First-principles data

Ba3 La4 Se9 [R3] / r²SCAN / calculated density: 4.812 g cm⁻³ / average nearest-neighbour interatomic distance: 3.026 Å / unit cell dimension a: 7.756 Å / length of lattice vector c: 33.35 Å / average distance from the Se site to the atoms in its nearest-neighbour shell: 3.139 Å
Au1 Hf1 [P4/mmm] / r²SCAN / calculated density: 16.32 g cm⁻³ / average nearest-neighbour interatomic distance: 2.954 Å / unit cell dimension a: 3.116 Å / length of lattice vector c: 3.936 Å / average Hf-site bond length (12 nearest neighbors): 3.008 Å
Co2 Si6 W1 [C222] / r²SCAN / calculated density: 7.028 g cm⁻³ / average nearest-neighbour interatomic distance: 2.400 Å / unit cell dimension a: 4.471 Å / unit-cell edge length b: 7.557 Å / length of lattice vector c: 6.577 Å / average Co-site bond length (10 nearest neighbors): 2.541 Å
As1 Ca3 Cl1 Mg1 Se2 [Immm] / HSE06 / calculated density: 3.446 g cm⁻³ / average nearest-neighbour interatomic distance: 2.834 Å / unit cell dimension a: 5.743 Å / unit-cell edge length b: 5.904 Å / length of lattice vector c: 11.73 Å / avg. distance from Ca to its 6 NNs: 2.934 Å
Ga2 Rh1 Sc3 [P4/mmm] / r²SCAN / calculated density: 5.815 g cm⁻³ / average nearest-neighbour interatomic distance: 2.842 Å / unit cell dimension a: 3.313 Å / length of lattice vector c: 9.818 Å / average Rh-site bond length (8 nearest neighbors): 2.801 Å
ordered Pd₄Sn₀.₅Ge₀.₅ [C2/m] / r²SCAN / calculated density: 10.40 g cm⁻³ / average nearest-neighbour interatomic distance: 2.513 Å / unit cell dimension a: 8.218 Å / unit-cell edge length b: 7.962 Å / length of lattice vector c: 5.481 Å / angle between the a and c axes of the conventional cell: 111.8 °
Ca3LaY3O9 [R3] / r²SCAN / calculated density: 4.456 g cm⁻³ / average nearest-neighbour interatomic distance: 2.252 Å / unit cell dimension a: 5.835 Å / length of lattice vector c: 25.40 Å / average distance from the Ca site to the atoms in its nearest-neighbour shell: 2.380 Å
Bi3 Ga5 P1 Sb1 [Imm2] / r²SCAN / calculated density: 6.516 g cm⁻³ / average nearest-neighbour interatomic distance: 2.633 Å / unit cell dimension a: 4.328 Å / unit-cell edge length b: 4.329 Å / length of lattice vector c: 30.69 Å / average Bi-site bond length (4 nearest neighbors): 2.713 Å